DFT results

| formula | symmetry | theory | atomic volume [Å3/atom] |
|---|---|---|---|
| Au2AgPdIn2 | C2 | LDA | 17 |